Simulation summary

* YZr3N4 (yttrium zirconium nitride) (Pm-3m, no. 221): PBEsol bulk modulus 244 GPa
* AlSiS3 (P-31m, no. 162): HISS bulk modulus 80 GPa
* intermetallic RuPdNi2 (P4/mmm, no. 123): PET-OMat-S (machine-learned potential) bulk modulus 196 GPa
* intermetallic CaPtZnAl2 (I4mm, no. 107): SevenNet-l3i5 (machine-learned potential) bulk modulus 77 GPa
* TiCu2Ga (P4/mmm): PBEsol bulk modulus 141 GPa
* BaSrH3Cl (C2/m, no. 12): PBEsol bulk modulus 38 GPa
* intermetallic ZnCuAg4 (C2/m, no. 12): PET-MAD-S 1.6 (machine-learned potential) bulk modulus 95 GPa
* Ti2Nb2N3 (titanium niobium nitride) (I4/mmm, no. 139): PET-OMat-S (machine-learned potential) bulk modulus 253 GPa
* Zn3Se2Te (C222, no. 21): PET-OMat-S+D3(BJ) (machine-learned potential) bulk modulus 62 GPa
* HgGePAs (I2_12_12_1, no. 24): PET-OMAD-S (machine-learned potential) bulk modulus 66 GPa
* Si2Ge3C (Imm2, no. 44): LDA bulk modulus 107 GPa
* Mg2CdZnTe4 (R3m): SevenNet-l3i5 (machine-learned potential) bulk modulus 35 GPa